Computed values

monoclinic Cu2HfI6 (Pc, no. 7)
functional: r2SCAN+rVV10
G: 7 GPa
Young's modulus: 19 GPa

tetragonal Ac5AgS4 (P4/mmm, no. 123)
functional: r2SCAN+rVV10
G: 32 GPa
Young's modulus: 83 GPa

monoclinic FeNbO4 (C2/m, no. 12)
functional: r2SCAN+U
G: 61 GPa
Young's modulus: 165 GPa

Fe3GaB4 (Pmmm)
functional: r²SCAN
G: 109 GPa
Young's modulus: 279 GPa

monoclinic Be2AlSbTe2 (Cc, no. 9)
functional: r2SCAN+rVV10
G: 38 GPa
Young's modulus: 92 GPa

monoclinic Ba2Ca2MgSi2N6 (C2/c, no. 15)
functional: r²SCAN
G: 48 GPa
Young's modulus: 123 GPa

W2O7 (I-4)
functional: r²SCAN
G: 44 GPa
Young's modulus: 116 GPa

Ca4CdO5 (R-3m)
functional: r2SCAN+rVV10
G: 74 GPa
Young's modulus: 186 GPa

triclinic La17GdO24Cl6 (P1, no. 1)
functional: r²SCAN
G: 19 GPa
Young's modulus: 52 GPa

orthorhombic La2NiC (Cmcm, no. 63)
functional: LDA
G: 34 GPa
Young's modulus: 89 GPa

monoclinic La5Bi2O12 (C2/m, no. 12)
functional: r2SCAN+rVV10
G: 47 GPa
Young's modulus: 126 GPa

monoclinic Ca5Y2O8 (C2/m, no. 12)
functional: r²SCAN
G: 71 GPa
Young's modulus: 175 GPa

B20 RhSi (P213)
functional: r²SCAN
G: 95 GPa
Young's modulus: 253 GPa

ZnB12C2 (Imma)
functional: r²SCAN
G: 189 GPa
Young's modulus: 448 GPa

orthorhombic Mg3HgB6O13 (Cmm2, no. 35)
functional: r²SCAN
G: 82 GPa
Young's modulus: 213 GPa

orthorhombic GdMnSc30Te16S32 (Pmm2, no. 25)
functional: r2SCAN+rVV10
G: 31 GPa
Young's modulus: 79 GPa

monoclinic Sc3AsTe2 (C2/m, no. 12)
functional: r²SCAN
G: 45 GPa
Young's modulus: 111 GPa

tetragonal BaRu2P2 (I4/mmm, no. 139)
functional: r²SCAN
G: 52 GPa
Young's modulus: 133 GPa

β-As2Te3 (R-3m)
functional: r2SCAN+rVV10
G: 23 GPa
Young's modulus: 55 GPa

cubic Ni4O3 (Pm-3m, no. 221)
functional: r²SCAN
G: 77 GPa
Young's modulus: 204 GPa

tetragonal CuNiTe (P4/nmm, no. 129)
functional: r²SCAN
G: 37 GPa
Young's modulus: 99 GPa

triclinic CsHf4Ta2N9 (P-1, no. 2)
functional: r²SCAN
G: 36 GPa
Young's modulus: 95 GPa

Si33C31 (Pm)
functional: r²SCAN
G: 191 GPa
Young's modulus: 444 GPa

trigonal NaLi11Cu6Sn5Ge (P3m1, no. 156)
functional: r²SCAN
G: 34 GPa
Young's modulus: 85 GPa

Pt11Ge6 (P-4m2)
functional: r²SCAN
G: 46 GPa
Young's modulus: 127 GPa

spinel MnCr2S4 (Fd-3m)
functional: r²SCAN
G: 37 GPa
Young's modulus: 97 GPa

monoclinic Cs2Ba2SrO4 (C2/m, no. 12)
functional: r2SCAN+rVV10
G: 13 GPa
Young's modulus: 34 GPa

CdTe2 (Pa-3)
functional: r2SCAN+rVV10
G: 18 GPa
Young's modulus: 47 GPa

trigonal Hf3Ge2B4 (P-3m1, no. 164)
functional: r²SCAN
G: 122 GPa
Young's modulus: 295 GPa

orthorhombic YScSeS2 (Pnma, no. 62)
functional: r²SCAN
G: 36 GPa
Young's modulus: 93 GPa

tetragonal KCa5Sb3 (P4/nmm, no. 129)
functional: r2SCAN+rVV10
G: 20 GPa
Young's modulus: 49 GPa

orthorhombic CuNiVO4 (Cmcm, no. 63)
functional: r2SCAN+rVV10
G: 56 GPa
Young's modulus: 150 GPa